First-principles data

[BLYP] ScInN2 (Cm, No. 8), uniaxial strain ∥ [010]: -0.75%: calculated smallest direct gap = 1.379 eV
[PBE] zincblende CdS (F-43m, No. 216), uniaxial strain ∥ [001]: +2%: calculated smallest direct gap = 1.103 eV [measured: unstrained CdS (sphalerite, F-43m): band gap = 2.42 eV (298 K)]